Within PBEsol+SOC, Gd2BiO2 (space group I4/mmm) (+2% biaxial strain in the (001) plane) is found to have a DOS within ~0.2 eV of EF of 0.163 states/eV per atom, a highest spin magnetic moment among all atomic sites of 6.724 μ_B and a max. abs. orbital moment on a single atom of 0.033 μ_B.

Within rev-vdW-DF2, Pt2Ge (space group I4/mmm) (on the lattice of Pt2Si) is found to have a DOS within ~0.2 eV of EF of 0.253 states/eV per atom and a mean carrier speed at the Fermi energy of 10.42 10⁵ m/s.

Pt3Au2 (space group P-3m1) (+2% biaxial strain in the (11-20) plane) was studied in hybrid DFT (HSE06), where its DOS within ~0.2 eV of EF equals 0.608 states/eV per atom, its energy relative to the unstrained structure equals 11.74 meV atom⁻¹ and its mean in-plane normal stress in the tension-positive convention equals 6.065 GPa.

Within DFT-LDA, CuAl2-type AgIn2 (at 1 GPa) is found to have a DOS within ~0.2 eV of EF of 0.399 states/eV per atom.

Within DFT-LDA, MgHfPtZn (space group F-43m) (-1.5% biaxial strain in the (001) plane) is found to have a DOS within ~0.2 eV of EF of 0.415 states/eV per atom, a mean carrier speed at the Fermi energy of 4.142 10⁵ m/s, an energy relative to the unstrained structure of 3.056 meV atom⁻¹ and a mean in-plane normal stress in the tension-positive convention of -2.180 GPa.

Within HISS, HfTa3CN3 (space group Amm2) is found to have a DOS within ~0.2 eV of EF of 0.215 states/eV per atom.

Hf4N3 (space group I4/mmm) was studied in MS2, where its DOS within ~0.2 eV of EF equals 0.441 states/eV per atom.

Within HISS, Ta2W2Ir (space group I4/mmm) is found to have a DOS within ~0.2 eV of EF of 0.542 states/eV per atom.

LaZrCo2Si2 (space group P-3m1) (-3% biaxial strain in the (0001) plane) was studied in DFT-LDA, where its DOS within ~0.2 eV of EF equals 0.933 states/eV per atom.

Within rVV10, ordered PtS0.5Se1.5 (space group Cm) (at 4 GPa) is found to have a DOS within ~0.2 eV of EF of 0.221 states/eV per atom.

Within PBEsol+SOC, LaPdMnGe2 (space group I-4m2) (at 5 GPa) is found to have a DOS within ~0.2 eV of EF of 0.560 states/eV per atom, a highest spin magnetic moment among all atomic sites of 3.229 μ_B and a max. abs. orbital moment on a single atom of 0.010 μ_B.

Within WC, V4LiCuC2 (space group P-6m2) (on the lattice of V4AuCuC2) is found to have a DOS within ~0.2 eV of EF of 0.813 states/eV per atom.

HfReSi (space group P-62m) (on the lattice of TaReSi) was studied in DFT (r2SCAN), where its DOS within ~0.2 eV of EF equals 0.232 states/eV per atom.

Within DFT (PBEsol), MoIrZn (space group P4mm) is found to have a DOS within ~0.2 eV of EF of 0.405 states/eV per atom, a VRH shear modulus G of 122.8 GPa, a Young's modulus E in the Hill approximation of 309.8 GPa, an elastic constant C11 of 469.6 GPa, an elastic constant C12 of 83.48 GPa and an elastic constant C13 of 158.4 GPa.

TaPd2Ni (space group P4/mmm) was studied in HSE03, where its DOS within ~0.2 eV of EF equals 0.699 states/eV per atom, its degree of spin polarisation around EF equals 81.35 % and its highest spin magnetic moment among all atomic sites equals 0.470 μ_B.

BaAs2 (space group P21/m) (on the lattice of CaAs2) was studied in TASK (remark: doubtful: a control may not isolate what it is meant to, or may not be quite as described), where its DOS within ~0.2 eV of EF equals 0.108 states/eV per atom.